DFT results

When Zr6PdBi2 (P-62m, #189) is calculated with r2SCAN meta-GGA, the ħω_p (r²SCAN) is 3.16 eV, the r2SCAN resistivity of a square wire of width 8 nm at room temperature is 26.9 micro-ohm cm, the phonon contribution to the resistivity at 77 K (Ziman formula, r2SCAN meta-GGA) is 9.22 micro-ohm cm, the temperature coefficient of resistivity (TCR) due to electron-phonon scattering at room temperature, calculated with r2SCAN is 0.35 % per K, the Drude momentum relaxation time at room temperature calculated with r²SCAN is 9.4 fs and the ρ_max/ρ_min over crystal directions is 6.54.